First-principles data

[HSE06] MgAg2SnTe2Se2 (Fmm2): mixing energy relative to MgAg2SnTe4 and MgAg2SnSe4 in the I-42m structure = 13.26 meV atom⁻¹